| Crystal | Case | Functional | Remark | Result |
|---|---|---|---|---|
| α-AlF$_3$(01-12) at its fivefold-coordinated site | reaction Al(hfac)* + F* + Hhfac(g) → Al(hfac)2* + HF(g) at a top Al atom (originally bonded to 5 F), 1.92 nm² cell | RPBE//r²SCAN+rVV10 | not checked against measurements; a state may be metastable | energy of reaction for ligand uptake 3.00 eV |
| gas-phase dissociation WCl5(SMe) → WCl5 + SMe | - | ωB97M-V//ωB97X-D3(BJ) | not checked against measurements; far from the other functionals | dissociation energy at 0 K 1.14 eV |
| Sc,Ta-codoped polar orthorhombic HfO$_2$ (Pca2₁) with 6.25% Sc and 6.25% Ta on the cation sites | stress-free, one quasi-random Hf28Sc2Ta2O64 cell, lowest unconstrained path found for polarization reversal in 32 formula units | HSE06 on r²SCAN+rVV10 geometries | not checked against measurements | polarization reversal barrier 66.1 meV per formula unit |
| rutile TiO2 with 1 Al for Ti and 1 F for O in 8 formula units | lowest arrangement found, (101) film clamped to the lattice of MoO2, space group P1, the ideal rutile cell's axes, single domain at 0 K and fixed strain | GGA-PBEsol | the same calculation in r2SCAN+rVV10 missed its lab check; functionals disagree on how polar it is; for one orientation of the dopants; the cell is polar, so this may be a frozen ferroelectric's response; undoped rutile TiO2 comes out much too soft | orientationally averaged static dielectric constant 115; static out-of-plane permittivity 94.4; static dielectric constant along a 69.7; total (electronic + ionic) dielectric constant along b 123; static relative permittivity along the c axis 153 |
| the reaction CHCHCHCHCCHO* + O* → CCHCHCHCCHO* + OH* on Ir(211) | - | r²SCAN+rVV10//rev-vdW-DF2 | not checked against measurements | reaction energy E$_{rxn}$, non-interacting separate adsorbates 0.33 eV |
| AlN | germanium substituting for aluminum (GeAl), charge -1 | r²SCAN | - | Ge displacement from the ideal lattice site 0.08 angstrom |
| InGaZnO4 (R3m) with Ge on 6.25% of the In sites (7.7×10²⁰ cm⁻³) | crystal with Ga and Zn in separate layers, periodic array of neutral dopants, at the undoped r2SCAN lattice, no spin-orbit coupling | TASK on r²SCAN geometries | not checked against measurements | electron–dopant coupling strength (RMS matrix element × cell volume, Δk = 0.60 Å⁻¹, 1.09 eV from the CB edge) 49 eV Å³ |
| gas-phase reaction Ru(iPr-amd)2(CO)2 + NH3 → Ru(NH2)(iPr-amd)(CO)2 + HiPr-amd | iPr-amd: N,N'-diisopropylacetamidinato | ωB97M-V//PBE0-D3(BJ) | not checked against measurements; the saddle lies below the separated products; the barrier from the reactants' complex may be much higher | single-step enthalpy of the transition state relative to separated reactants at 298 K 21.1 kJ/mol; apparent Gibbs free energy barrier of the single step at 298 K and 1 bar, relative to infinitely separated reactants 72 kJ/mol; apparent Gibbs free energy barrier of the single step at 500 K and 1 bar, relative to infinitely separated reactants 105 kJ/mol; apparent Gibbs free energy barrier of the single step at 700 K and 1 bar, relative to infinitely separated reactants 137 kJ/mol |